Within GFN1-xTB (tight binding), BN (space group F-43m) (+2.4% shear strain between [110] and [001]) is found to have an elastic strain energy of 4.583 meV per atom and a shear stress σ_s of 10.40 GPa. Within PET-OMat-S (machine-learned potential), V5Ge3 (space group P63/mcm) (uniaxial strain ε = -2% along [1-100]) is found to have an elastic strain energy of 2.157 meV per atom and a uniaxial stress (tension positive) of -2.501 GPa. inverse spinel magnesium orthotitanate (space group Imma) (+3% biaxial strain parallel to (010)) was studied in rigid-ion Morse (force field), where its elastic strain energy equals 17.00 meV per atom and its ⟨σ_∥⟩ (tension positive) equals 7.882 GPa. Within MACE-MPA-0 (machine-learned potential), PdPt2NiGe2 (space group P3m1) (under uniaxial strain of +3% in the [1-100] direction, other dimensions fixed) is found to have an elastic strain energy of 8.555 meV per atom and a uniaxial stress (tension positive) of 5.725 GPa. CrMnPt6 (space group P4/mmm) ((110) biaxial strain, ε_∥ = +2%, ε_⊥ = 0) was studied in r²SCAN (remark: doubtful), where its elastic strain energy equals 18.24 meV per atom. InAl3P4 (space group Amm2) (+1% biaxial strain in the (100) plane) was studied in MACE-MPA-0 (machine-learned potential), where its elastic strain energy equals 2.407 meV per atom and its ⟨σ_∥⟩ (tension positive) equals 1.737 GPa. Within GGA-PBEsol, SiSe2 (silicon diselenide) (space group P21/c) (uniaxial strain ε = -1% along [010]) is found to have an elastic strain energy of 0.147 meV per atom and a uniaxial stress (tension positive) of -0.146 GPa. ScInSi2O7 (space group Imma) ((001) biaxial strain, ε_∥ = -3%, ε_⊥ = 0) was studied in GGA-PBEsol, where its elastic strain energy equals 35.94 meV per atom and its ⟨σ_∥⟩ (tension positive) equals -21.34 GPa.